formula, case, theory, remark, height z (z = 0 at the top heavy atom of the adsorbate-free surface) [angstrom]
a-Al2O3 (7.2 OH/nm²), "Cl atom (bonded to Si; Cl-Si 2.21 Å; one of 2 alike) of intact adsorbed Si2Cl6, coverage 0.90 per nm²", r²SCAN+rVV10, "one small patch, and a learned potential made the glass; the surface is metastable, as it has a lower form; a bond of the surface opens", 2.4
clean Ir(111), "Cl atom (bonded to Mo, and to Ir of the surface; Cl-Mo 2.41 Å, Cl-surface Ir 2.39 Å; one of 2 alike) of intact adsorbed MoCl5, coverage 0.98 per nm²", r²SCAN+rVV10, may be in another magnetic state, 2.5
α-cristobalite SiO2(101) with 4.9 single silanols per nm², "F atom (in ClF2; bonded to Cl; F-Cl 1.77 Å) of reacted ClF3 (split into ClF2HO (with OH from the slab, with no bond to the surface) and F (on Si)), coverage 0.61 per nm²", r²SCAN+rVV10, other products may be lower, 3.4
bare Ru(0001), "F atom (bonded to W; F-W 1.86 Å) of intact adsorbed WF6, coverage 0.99 per nm²", r²SCAN+rVV10, -, 2.9
Si(100)-(2×1):H with H–Si–Si–H dimers, "F atom (in F4S, which has no bond to the surface; bonded to S; F-S 1.68 Å; one of 2 alike) of reacted SF6 (split into F4S (with no bond to the surface) and 2 × F (on Si)), coverage 0.85 per nm²", r²SCAN+rVV10, other products may be lower, 1.9
"bare, unpassivated amorphous InGaZnO4", "Mo atom (bonded to 2 O and 2 Cl, and to 2 O of the surface) of intact adsorbed MoO2Cl2, coverage 0.86 per nm²", r²SCAN+rVV10, "one small patch, and a learned potential made the glass; partly dissociated, with a bond stretched by over 18%; at best metastable, as a reacted form is lower", 0.5
β-Si3N4(0001) with 6.0 NH2 and 6.0 NH per nm², "Cl atom (in Cl4Si2; bonded to Si; Cl-Si 2.11 Å; one of 3 alike) of the adsorbed product of the step N-H* + N-Si(SiCl3)Cl2* → (N)2Si(SiCl3)Cl* + HCl (earlier: Si2Cl6 binds at N-H and loses Cl as HCl; SiCl3 = trichlorosilyl), coverage 0.67 per nm²", r²SCAN+rVV10, the product may have lower forms, 2.3